Calculations on Ca₂ZrTiN₄ (P4mm, #99) with PET-MAD-S 1.6 (machine-learned potential) yield a lowest ω_opt(Γ) (< 0 if imaginary) of 96.37 cm-1. Calculations on W₂MoSe₆ (P6̄m2, #187) (biaxially strained by +1.5% in the (0001) plane, cell otherwise fixed) with HSE06+D3 yield a calculated band-gap energy of 1.36 eV. Calculations on Sr₂CuInO₃S (P4/nmm, #129) with PBEsol yield a formation enthalpy of -1.88 eV per atom. With PBEsol, we obtain for Ti₄Ir₂Si₃Ge (Cm, #8) an atomic volume of 14.6 Å3/atom.